Computed values

a peroxide O-O dimer (self-trapped holes, defect charge +2) in amorphous In-Zn-O (1:5 In:Zn) (mean over sites at the top of the valence band, Fermi level at the conduction band minimum, against the perfect film) was studied in DD-PBE0 (remark: a learned potential made the glass; not checked against measurements, and a related check on crystals missed), where its formation energy (charge +2) equals 3.44 eV. Within r²SCAN with spin–orbit coupling + Boltzmann transport with a constant mean free path, cubic perovskite BaNbO3 (r2SCAN structure) (remark: not checked against measurements) is found to have a transverse orbital magnetoresistance Δρ/ρ (averaged over three axes, with field times mean free path at 100 T nm) of 0.32 %, a transverse orbital magnetoresistance Δρ/ρ (averaged over three axes, with field times mean free path at 1000 T nm) of 12 %, a longitudinal orbital magnetoresistance Δρ/ρ (averaged over three axes, with field times mean free path at 100 T nm) of 0.080 % and a longitudinal orbital magnetoresistance Δρ/ρ (averaged over three axes, with field times mean free path at 1000 T nm) of 1.7 %.